CsKPdCl₄ (Imma, #74)
functional: GGA-PBEsol
mixing energy relative to Cs₂PdCl₄ and K₂PdCl₄ in the P4/mmm structure: 8.134 meV per atom

ordered Cs₀.₅K₁.₅PdCl₄ (Fmmm, #69)
functional: GGA-PBEsol
mixing energy relative to Cs₂PdCl₄ and K₂PdCl₄ in the P4/mmm structure: 5.692 meV per atom